Simulation summary

Compound, System, Method, Remark, ΔE_B(Ni 2p3/2) relative to the substrate line [eV]
"clean (010) face of orthorhombic NiSi (Pnma, shortest axis b)", "surface Ni atom (bonded to 4 Si, and to Cl of the adsorbate; 0.2 Å above the adsorbate-free surface's top heavy atom; one of 2 alike) beside intact adsorbed SOCl2, surface coverage 0.89 nm⁻²", PBEsol ΔSCF on r²SCAN+rVV10 geometries, "its lab check passed, but had no case like this; the thin slab distorts; the surface is metastable, as it has a lower form; at best metastable, as a reacted form is lower", -0.78